DD-PBE0 on HSE06 geometries predicts that O-site F next to Hf-site Ti in ferroelectric orthorhombic HfO$_2$ (charge 0, spin 1/2, on the O site with 3 Hf at a mean 2.10 Å, about C1 symmetry, nucleus: O with 1 Ti at 2.09 Å and 3 Hf at 2.11 to 2.22 Å, 2.09 Å from the atom with the most spin) (remark: the electron may be partly the host's own) has an isotropic hyperfine parameter a for ¹⁷O of 1.67 MHz, an axial component of the ¹⁷O hyperfine tensor, (A∥ − A$_{iso}$)/2 of -2.96 MHz, an eQV_zz/h at the ¹⁷O nucleus of -0.78 MHz and a Voronoi spin population of the atom of 0.020 electrons.